LAK on r²SCAN geometries predicts that a Ga atom (bonded to 5 O at 1.85 to 2.20 Å) in amorphous Ga-Zn-O with Ga:Zn = 5:1 (defect-free quenched configuration #4) (remark: such values missed their lab check; a learned potential made the glass) has a NQCC C_Q for Ga-71 of 19.6 MHz. DFT (r2SCAN) predicts that a Ga atom (bonded to 5 O; 2.78 Å from the defect) at interstitial H (charge -1; as a hydroxyl; nearest metals In at 2.6 Å, In at 2.6 Å, In at 2.6 Å, Ga at 2.8 Å and In at 2.9 Å) in amorphous In-Ga-O with In:Ga = 2:1 (remark: such values missed their lab check; a learned potential made the glass; it may ionize in a larger cell; metals trap two of the electrons, and in HSE06 such forms are almost never as stable as charge +1) has a NQCC C_Q for Ga-71 of -6.5 MHz and an electric field gradient asymmetry parameter of 0.53. HSE06 on r²SCAN geometries predicts that a Ga atom (with a share of the trapped electrons; neighbours O at 1.91, 1.92 and 2.05 Å; nearest metal Zn at 2.42 Å; 4.29 Å from the defect) at interstitial H (charge -1; as a hydroxyl; nearest metals Zn at 2.4 Å, Zn at 2.5 Å, Ga at 2.6 Å, Ga at 2.7 Å and Zn at 2.7 Å) in amorphous Ga-Zn-O with Ga:Zn = 1:1 (remark: such values missed their lab check; a learned potential made the glass; metals trap two of the electrons; includes a lasting rearrangement of the glass) has a NQCC C_Q for Ga-71 of -25.9 MHz and an electric field gradient asymmetry parameter of 0.64. HSE06 on r²SCAN geometries gives a Ga atom (bonded to 4 O; to 5 O without the defect; 2.33 Å from the defect) at an O vacancy (charge 0; the missing O was bonded to 1 In and 3 Ga; nearest metals Ga at 1.4 Å, In at 2.0 Å, Ga at 2.3 Å, Ga at 2.6 Å and Ga at 3.5 Å) in amorphous phase of In-Ga-Zn-O with 1:2:1 cation stoichiometry (remark: such values missed their lab check; a learned potential made the glass) a NQCC C_Q for Ga-71 of -8.0 MHz. LAK on r²SCAN geometries predicts that a Ga atom (bonded to 4 O; 3.81 Å from the defect) at interstitial H (charge -1; as a hydroxyl; nearest metals Ga at 2.2 Å, Zn at 2.3 Å, In at 2.4 Å, In at 3.0 Å and In at 3.0 Å) in amorphous phase of In-Ga-Zn-O with 2:1:1 cation stoichiometry (remark: such values missed their lab check; a learned potential made the glass; it may ionize in a larger cell; metals trap two of the electrons, and in HSE06 such forms are almost never as stable as charge +1) has a NQCC C_Q for Ga-71 of -17.1 MHz. LAK on r²SCAN geometries predicts that a Ga atom (bonded to 5 O; 2.64 Å from the defect) at interstitial H (charge -1; as a hydroxyl; nearest metals Zn at 2.4 Å, Ga at 2.6 Å, In at 2.7 Å, In at 2.8 Å and Ga at 3.0 Å) in amorphous phase of In-Ga-Zn-O with 2:3:1 cation stoichiometry (remark: such values missed their lab check; a learned potential made the glass; it may ionize in a larger cell; metals trap two of the electrons, and in HSE06 such forms are almost never as stable as charge +1; the sign means little, as η is near 1) has a NQCC C_Q for Ga-71 of 10.8 MHz. r²SCAN with semicore states gives a Ga atom (bonded to 5 O at 1.88 to 2.06 Å) in amorphous In-Ga-O with In:Ga = 1:5 (defect-free quenched configuration #5) (remark: such values missed their lab check; a learned potential made the glass) a NQCC C_Q for Ga-71 of 19.7 MHz. HSE06 on r²SCAN geometries gives a Ga atom (bonded to 5 O; to 4 O without the defect; 3.98 Å from the defect) at an O vacancy holding one H (charge -1; as H on metal; the missing O was bonded to 2 In, 1 Ga and 1 Zn; nearest metals Zn at 1.8 Å, Ga at 2.0 Å, In at 2.2 Å, In at 2.6 Å and In at 3.3 Å) in amorphous phase of In-Ga-Zn-O with 3:2:1 cation stoichiometry (remark: such values missed their lab check; a learned potential made the glass; it may ionize in a larger cell; metals trap two of the electrons, and in HSE06 such forms are almost never as stable as charge +1; includes a lasting rearrangement of the glass) a NQCC C_Q for Ga-71 of 9.3 MHz. LAK on r²SCAN geometries gives a Ga atom (bonded to 5 O at 1.84 to 2.10 Å) in amorphous Ga-Zn-O with Ga:Zn = 2:1 (defect-free quenched configuration #8) (remark: such values missed their lab check; a learned potential made the glass) a NQCC C_Q for Ga-71 of -18.6 MHz. LAK on r²SCAN geometries predicts that a Ga atom (bonded to 4 O; 3.98 Å from the defect) at interstitial H (charge +1; as a hydroxyl; nearest metals Zn at 2.4 Å, Zn at 2.5 Å, Zn at 2.5 Å, Zn at 2.6 Å and Zn at 2.6 Å) in amorphous Ga-Zn oxide (Ga:Zn = 1:5) (remark: such values missed their lab check; a learned potential made the glass) has a NQCC C_Q for Ga-71 of -13.2 MHz. LAK on r²SCAN geometries gives a Ga atom (bonded to 4 O at 1.79 to 1.90 Å) in amorphous phase of In-Ga-Zn-O with 1:3:2 cation stoichiometry (defect-free quenched configuration #8) (remark: such values missed their lab check; a learned potential made the glass) a NQCC C_Q for Ga-71 of -21.4 MHz. HSE06 on r²SCAN geometries gives a Ga atom (bonded to 4 O; 3.00 Å from the defect) at an O vacancy (charge +2; the missing O was bonded to 1 Ga and 2 Zn; nearest metals Zn at 2.3 Å, Zn at 2.4 Å, Ga at 2.5 Å, Zn at 2.9 Å and Ga at 3.0 Å) in amorphous In-Ga-Zn oxide (In:Ga:Zn = 1:3:6) (remark: such values missed their lab check; a learned potential made the glass) a NQCC C_Q for Ga-71 of -15.5 MHz. LAK on r²SCAN geometries gives a Ga atom (bonded to 5 O at 1.88 to 2.06 Å) in amorphous In-Ga-O with In:Ga = 1:1 (defect-free quenched configuration #8) (remark: such values missed their lab check; a learned potential made the glass; the sign means little, as η is near 1) a NQCC C_Q for Ga-71 of -16.3 MHz. LAK on r²SCAN geometries predicts that a Ga atom (with a share of the trapped electrons; neighbours O at 1.87, 1.92 and 1.95 Å; nearest metal Ga at 2.49 Å; 3.81 Å from the defect) at interstitial H (charge -1; as a hydroxyl; nearest metals Ga at 2.4 Å, In at 2.6 Å, Ga at 2.7 Å, Ga at 2.8 Å and Ga at 3.1 Å) in amorphous In-Ga-O with In:Ga = 1:2 (remark: such values missed their lab check; a learned potential made the glass; metals trap two of the electrons, and in HSE06 such forms are almost never as stable as charge +1; includes a lasting rearrangement of the glass) has a NQCC C_Q for Ga-71 of -32.5 MHz and an electric field gradient asymmetry parameter of 0.40. LAK on r²SCAN geometries gives a Ga atom (bonded to 5 O at 1.87 to 2.02 Å) in amorphous In-Ga-O with In:Ga = 3:1 (defect-free quenched configuration #6) (remark: such values missed their lab check; a learned potential made the glass) a NQCC C_Q for Ga-71 of -14.3 MHz. DFT (r2SCAN) gives a Ga atom (bonded to 4 O; 3.28 Å from the defect) at interstitial H (charge -1; as a hydroxyl; nearest metals Zn at 2.3 Å, Zn at 2.5 Å, Zn at 2.5 Å, Zn at 2.6 Å and Ga at 2.9 Å) in amorphous phase of In-Ga-Zn-O with 1:1:4 cation stoichiometry (remark: such values missed their lab check; a learned potential made the glass; it may ionize in a larger cell; metals trap two of the electrons, and in HSE06 such forms are almost never as stable as charge +1; includes a lasting rearrangement of the glass) a NQCC C_Q for Ga-71 of 21.9 MHz and an electric field gradient asymmetry parameter of 0.67. HSE06 on r²SCAN geometries gives a Ga atom (bonded to 6 O; 2.85 Å from the defect) at interstitial H (charge -1; as H on metal; nearest metals Ga at 1.6 Å, Ga at 1.8 Å, Ga at 2.8 Å, Ga at 2.8 Å and Ga at 3.0 Å) in amorphous Ga2O3 (remark: such values missed their lab check; a learned potential made the glass; usually not the lowest form at this charge; includes a lasting rearrangement of the glass) a NQCC C_Q for Ga-71 of 14.4 MHz. DFT (r2SCAN) gives a Ga atom (bonded to 5 O; to 6 O without the defect; 2.34 Å from the defect) at an O vacancy holding one H (charge -1; as H on metal; the missing O was bonded to 2 In, 1 Ga and 1 Zn; nearest metals In at 1.8 Å, Zn at 1.9 Å, Ga at 2.3 Å, In at 2.6 Å and Zn at 3.0 Å) in glassy InGaZnO<sub>4</sub> (remark: such values missed their lab check; a learned potential made the glass; it may ionize in a larger cell; metals trap two of the electrons, and in HSE06 such forms are almost never as stable as charge +1) a NQCC C_Q for Ga-71 of 22.4 MHz and an electric field gradient asymmetry parameter of 0.18. r²SCAN with semicore states gives a Ga atom (bonded to 5 O at 1.89 to 2.06 Å) in amorphous phase of In-Ga-Zn-O with 1:4:1 cation stoichiometry (defect-free quenched configuration #3) (remark: such values missed their lab check; a learned potential made the glass; the sign means little, as η is near 1) a NQCC C_Q for Ga-71 of 13.9 MHz. LAK on r²SCAN geometries gives a Ga atom (bonded to 5 O at 1.87 to 2.08 Å) in amorphous phase of In-Ga-Zn-O with 3:1:1 cation stoichiometry (defect-free quenched configuration #8) (remark: such values missed their lab check; a learned potential made the glass) a NQCC C_Q for Ga-71 of 11.3 MHz. LAK on r²SCAN geometries predicts that a Ga atom (bonded to 4 O; 3.76 Å from the defect) at an O vacancy holding one H (charge -1; as H on metal; the missing O was bonded to 3 In; nearest metals In at 1.4 Å, In at 2.2 Å, In at 2.6 Å, In at 3.6 Å and Ga at 3.8 Å) in amorphous In-Ga-Zn oxide (In:Ga:Zn = 4:1:1) (remark: such values missed their lab check; a learned potential made the glass; metals trap two of the electrons, and in HSE06 such forms are almost never as stable as charge +1; includes a lasting rearrangement of the glass) has a NQCC C_Q for Ga-71 of -10.2 MHz.